With rev-vdW-DF2, we obtain for Rh(hfac)(CO)₂* → Rh(hfac)(CO)* + CO* on Rh(111) at 7.6 H per nm² precoverage (1.57 nm² cell, hfac: hexafluoroacetylacetonate) (remark: the barrier may be too high, as the path starts above the reactants' lowest state) a length of the breaking Rh-O bond in the transition state of 2.54 Å, a magnitude of the imaginary vibrational wavenumber at the saddle point, slab kept rigid of 78 cm^-1, a total net Bader charge of the adsorbed species in the TS geometry of -0.99 e and a ZPE difference between transition state and initial state of -0.04 eV.